DFT results

formula  symmetry  system  functional  remark  result
4H-SiC  P6_3mc  Si_C–Mg_Si pair, ground-state structure at each charge state q  r2SCAN  not checked against measurements  lowest principal elastic dipole moment at charge -1 and EF = Ev (positive sign: defect expands the lattice) 16.7 eV; intermediate principal value of the elastic dipole tensor (positive = expansive) for charge state -1, Fermi level at the VBM 34.8 eV; P1 in the -1 charge state for EF = Ev (elastic dipole principal values ordered P1 ≥ P2 ≥ P3, positive for dilatation of the crystal) 34.8 eV
α-Al2O3  R-3c  point defect Ta_i, ground-state structure at each charge state q  r2SCAN  the same atoms are lower as another defect; a doubtful state; the supercell may bias an open shell's anisotropy; not checked against measurements  lowest principal elastic dipole moment at charge +4 and EF = Ev (positive sign: defect expands the lattice) 27.1 eV; intermediate principal value of the elastic dipole tensor (positive = expansive) for charge state +4, Fermi level at the VBM 27.1 eV; P1 in the +4 charge state for EF = Ev (elastic dipole principal values ordered P1 ≥ P2 ≥ P3, positive for dilatation of the crystal) 67.3 eV